DFT results

fluorine solute at the Σ11[11̄0](113) symmetrical tilt grain boundary in face-centered cubic gold, solute concentration at the boundary of 1 atom/0.71 nm² | DFT (r2SCAN) (remark: not checked against measurements) | surface binding energy of the solute relative to a substitutional site in bulk Au, negative for binding, for the site inherited from the cleaved boundary: -0.80 eV